Task: estimate the PET-OMat-S (machine-learned potential) result for Ir₃MoZr₄ (I4/mmm, no. 139).
Answer: GH 57.46 GPa, Hill-averaged Young's modulus 156.0 GPa, second-order elastic constant C11 265.1 GPa, second-order elastic constant C12 145.0 GPa, second-order elastic constant C13 136.7 GPa and second-order elastic constant C33 277.4 GPa

Task: estimate the DFT (PBEsol) result for GdTlSe2 (R-3m).
Answer: GH 24.55 GPa, Hill-averaged Young's modulus 62.00 GPa, second-order elastic constant C11 74.88 GPa, second-order elastic constant C12 21.56 GPa, second-order elastic constant C13 31.26 GPa and second-order elastic constant C33 74.88 GPa

Task: estimate the PET-OMat-S (machine-learned potential) result for Ca₄S₃ (R3̄m, no. 166).
Answer: GH 27.55 GPa, Hill-averaged Young's modulus 67.55 GPa, second-order elastic constant C11 81.21 GPa, second-order elastic constant C12 22.77 GPa, second-order elastic constant C13 20.71 GPa and second-order elastic constant C33 79.14 GPa

Q: What does r²SCAN+D3(BJ) give for Sn₂ZrS₆ (P3̄m1, no. 164) (in the ZrSn₂Se₆ lattice)?
A: The GH is 14.25 GPa, the Hill-averaged Young's modulus is 32.07 GPa, the second-order elastic constant C11 is 94.97 GPa, the second-order elastic constant C12 is 18.23 GPa and the second-order elastic constant C13 is -1.32 GPa.

Q: What does SevenNet-0 (machine-learned potential) give for Ga₂HgMnSr (P4/mmm, no. 123)?
A: The GH is 11.72 GPa, the Hill-averaged Young's modulus is 32.37 GPa, the second-order elastic constant C11 is 92.42 GPa, the second-order elastic constant C12 is 32.33 GPa, the second-order elastic constant C13 is 22.55 GPa and the second-order elastic constant C33 is 73.94 GPa.

Q: What does MACE-MPA-0 (machine-learned potential) give for CdMg₃CsP₃ (Pmm2, no. 25) (in the CsMg₃CdAs₃ lattice)?
A: The GH is 14.46 GPa, the Hill-averaged Young's modulus is 36.40 GPa, the Poisson's ratio (Hill) is 0.259, the longitudinal sound velocity vl (polycrystalline) is 3.808 km s⁻¹, the transverse elastic wave velocity in the polycrystal is 2.173 km s⁻¹ and the Debye temperature derived from elastic moduli is 237.2 K.

Q: What does DFT (PBEsol) give for MgCaSb₂ (I4/mmm, no. 139)?
A: The GH is 29.08 GPa, the Hill-averaged Young's modulus is 70.33 GPa, the second-order elastic constant C11 is 90.27 GPa, the second-order elastic constant C12 is 35.04 GPa, the second-order elastic constant C13 is 16.03 GPa and the second-order elastic constant C33 is 60.97 GPa.

Task: estimate the MACE-MPA-0 (machine-learned potential) result for Co8Ni (I4/mmm).
Answer: GH 110.1 GPa, Hill-averaged Young's modulus 281.5 GPa, second-order elastic constant C11 385.8 GPa, second-order elastic constant C12 86.93 GPa, second-order elastic constant C13 163.6 GPa and second-order elastic constant C33 300.8 GPa